ScCo<sub>2</sub>BSi (1 0 0) (I4mm) (film thickness 3.6 Å) was studied in PBEsol, where its density of states within about 0.2 eV of the Fermi energy equals 0.588 states/eV per atom.
Within HSE06, Hf<sub>3</sub>C<sub>2</sub> (11-20) (R-3m) (film thickness 8.2 Å) is found to have a density of states within about 0.2 eV of the Fermi energy of 0.418 states/eV per atom.
A two-dimensional crystal of Ag<sub>2</sub>CrBr<sub>6</sub> (R-3) (2L) was studied in r2SCAN+rVV10, where its density of states within about 0.2 eV of the Fermi energy equals 0.773 states/eV per atom, its spin polarization P close to the Fermi level equals 56.08 % and its maximum site-projected spin moment equals 3.039 μB.
Within HISS, a slab cut parallel to the (001) plane of BaIrAs<sub>2</sub> (slab thickness of about 11 Å, indexed in the ordered cell, Ir atoms nearest the surface replaced with Co) is found to have a density of states within about 0.2 eV of the Fermi energy of 0.273 states/eV per atom.
Np<sub>2</sub>Ni<sub>2</sub>In (1 0 0) (P4/mbm) (film thickness 10.5 Å) was studied in rVV10 (remark: not the ground state), where its density of states within about 0.2 eV of the Fermi energy equals 1.925 states/eV per atom, its spin polarization P close to the Fermi level equals 63.22 % and its maximum site-projected spin moment equals 3.839 μB.
Ti<sub>3</sub>VCo<sub>4</sub> (1 1 0) (P4/mmm) (film thickness 10.4 Å) was studied in PBEsol, where its density of states within about 0.2 eV of the Fermi energy equals 1.032 states/eV per atom, its spin polarization P close to the Fermi level equals 27.10 % and its maximum site-projected spin moment equals 1.013 μB.
Nb<sub>5</sub>Ru (P4/mmm) was studied in vdW-DF2, where its density of states within about 0.2 eV of the Fermi energy equals 0.764 states/eV per atom.
Within LDA, BaSrCu<sub>2</sub>Si<sub>2</sub> (P-3m1) is found to have a density of states within about 0.2 eV of the Fermi energy of 0.677 states/eV per atom.